Task: estimate the HSE12 result for the (110) orthorhombic CsAu2P surface [Cmcm] (8.7 Å film).
Answer: calculated smallest direct gap 1.659 eV